First-principles data

crystal; space group; case; functional; result; measured
Ca₂OP₂Sr₂; I4/mmm, no. 139; -; r2SCAN+rVV10; magnetization M 0.00 μ_B/atom; -
BaIInO₆; P312, no. 149; -; DFT-r2SCAN; ΔEf -1.56 eV per atom; -
AgGaSTe; Cc, no. 9; -; DD-r2SCANH with spin-orbit coupling; difference between the lowest direct and fundamental band gaps (E_dir − Eg) in DD-r2SCANH 0.00 eV; -
InLiMg₂Te₄; I4̄2m, no. 121; (101) slab; DFT-r2SCAN; γ_surf 0.42 J/m^2; -
C₃Mo₂Ti₂; C2/m, no. 12; Br in dilute solid solution; DFT-r2SCAN; "E_sol(Br_C) 3.98 eV; enthalpy of solution of Br substituting for C at the solubility limit 5.52 eV; relaxation volume of Br on the C site 15.4 Å3"; -
monoclinic Cu₂S₃Si; -; -; DFT-r2SCAN; "D_calc 4.00 g/cm^3; E_compound − E_competing phases 6 meV/atom; crystal binding energy relative to isolated atoms 4.10 eV per atom"; density 3.63 g/cm³ (low-temperature)
BaPd₃Tl₂; P6mm, no. 183; -; DFT-r2SCAN; "elastic shear modulus 32 GPa; Young's modulus 84 GPa"; -
Ag₂K₂Se₄Sn; P2/c, no. 13; (102̄) slab; r2SCAN+rVV10; γ_surf 0.38 J/m^2; -
Ir₂NbTi₃; P4mm, no. 99; -; DFT-r2SCAN; "D_calc 10.98 g/cm^3; E_compound − E_competing phases 64 meV/atom; crystal binding energy relative to isolated atoms 6.46 eV per atom; density of states at the Fermi energy 0.30 per eV per atom"; -
BaBiPd; P6̄m2, no. 187; (0001) slab; DFT-r2SCAN; γ_surf 0.75 J/m^2; -
CdPo; F4̄3m, no. 216; -; r2SCAN+rVV10; "elastic shear modulus 11 GPa; Young's modulus 30 GPa"; -
SnNb2O6; C2/c; -; HSEsol; ΔEf -2.50 eV per atom; -
BiSr₂; I4/mmm, no. 139; -; r2SCAN+rVV10; "D_calc 5.49 g/cm^3; E_compound − E_competing phases 25 meV/atom; crystal binding energy relative to isolated atoms 3.09 eV per atom; density of states at the Fermi energy 0.29 per eV per atom"; density 5.75 g/cm³ (La2Sb type, X-ray diffraction)
CuAu-I In₀.₅Al₀.₅As; -; -; DD-RSH-CAM with spin-orbit coupling; calculated minimum direct energy gap less the fundamental gap with the dielectric-dependent range-separated hybrid DD-RSH-CAM 0.00 eV; -
MgNi₃O₄; Pm3̄m, no. 221; -; HSE06, on the structure from r2SCAN+U, of the electrons alone, at long wavelengths; "optical birefringence 0.000; refr. index 2.146"; -
ordered Hf₀.₇₅Ti₀.₂₅N; R3̄m, no. 166; (011̄8) slab; DFT-r2SCAN; meta-GGA (r2SCAN) adsorption energy for *F -2.919 eV; -
Ni₃Zn; Pm3̄m, no. 221; (110) slab; DFT-r2SCAN; γ_surf 2.15 J/m^2; -
Nb₂Sn; P4₂/mnm, no. 136; -; DFT-r2SCAN; "elastic shear modulus 56 GPa; Young's modulus 151 GPa"; -
tetragonal InTe₂Tl; I4/mcm, no. 140; -; DFT-r2SCAN; "D_calc 6.99 g/cm^3; E_compound − E_competing phases -72 meV/atom; crystal binding energy relative to isolated atoms 2.75 eV per atom"; -
hexagonal OZr; -; neutral O vacancy defect; DFT-r2SCAN; total magnetic moment difference (cell with one vacancy minus perfect cell) 0.00 μ_B; -
Ca₃Ga₃N₅; P1̄, no. 2; -; r2SCAN+rVV10; magnetization M 0.00 μ_B/atom; -
NpO₆Tm₂; P4₂/mnm, no. 136; -; DFT-r2SCAN; volume 14.1 Å³ per atom; -
BeMgP₄Si₂; I4̄, no. 82; -; DD-r2SCANH; difference between the lowest direct and fundamental band gaps (E_dir − Eg) in DD-r2SCANH 0.00 eV; -
F₅Tl₃; Pnma, no. 62; -; DFT-r2SCAN; ΔEf -2.01 eV per atom; -